Computed values

formula, space group, case, method, remark, electron work function [eV]
SrMg2PtIn, I4mm, "(100) surface, 13.1 Å film", r²SCAN, -, 3.30
orthorhombic Fe4PdNi5 (110), "Pmmm, No. 47", 4.1 Å film, r²SCAN, -, 4.85
Hf2AsP, P63/mmc, "(11-20) surface, 7.4 Å film", HSE06, -, 4.01
Pt3Pd2, -, "slab model of the (110) surface, about 8 Å thick ({100} on the underlying cubic axes), with Cu for the outermost Pd", HSE06, -, 5.24
Ca2RuRhO6, C2/m, "(110) surface, 5.9 Å film", r²SCAN, doubtful, 4.98
cubic VMo (110), "Fd-3m, No. 227", 12.9 Å film, PBEsol, -, 4.73
monoclinic Mg2PtAg3O6 (010), "C2/m, No. 12", 13.8 Å film, r²SCAN, -, 5.00
FePt2Ni6, C2/m, "(001) surface, 7.2 Å film", PBEsol, -, 5.06
Ca4Mg, P-421c, "(110) surface, 19.9 Å film", PBEsol, -, 2.69
D019 WIr3 (0001), -, 8.8 Å film, r2SCAN+rVV10, -, 5.48
In2SSeTe, Cm, "sheet, 3 layers", rVV10, doubtful, 5.13
CoPt3Cu3, R3m, "(11-20) surface, 5.3 Å film", LDA, -, 5.14
Ga4TeSeS2, -, "neutral Ga vacancy (next to 1 Ga, 2 S and 1 Te) in a sheet, 32-atom cell", PBEsol, -, 5.51
tetragonal LaNi2SnP (100), "P4/nmm, No. 129", 10.6 Å film, r²SCAN, -, 3.81
Sc6Cu5Zn, Cmmm, "(010) surface, 13.7 Å film", SG4, -, 3.50
hexagonal Ca2Pd6Sb3 (10-10), "P-62m, No. 189", 19.7 Å film, v2-sregTM, -, 3.91
tetragonal Ta5Mo4Co (110), "P4/mmm, No. 123", 6.8 Å film, PBEsol, -, 4.77
tetragonal Mg2Zn2Al (100), "P4/mbm, No. 127", 6.6 Å film, PBEsol, -, 3.77
La4Ir2Rh, C2/m, "(110) surface, 12.2 Å film", PBEsol, -, 2.70
orthorhombic Ga3Al2P4Sb (010), "Imm2, No. 44", 5.9 Å film, LDA, -, 5.03
hexagonal VPd3 (0001), "P63/mmc, No. 194", 4.4 Å film, HSE06, -, 4.76
Y3Pt2Ni, -, "slab model of the (110) surface, about 12 Å thick ({110} on the underlying cubic axes), with Co for the outermost Pt", PBEsol, -, 3.32
SnTe2, R-3m, "sheet, 1 layer", LDA, -, 5.22
tetragonal SrScSn (100), "P4/nmm, No. 129", 7.2 Å film, WC, -, 3.15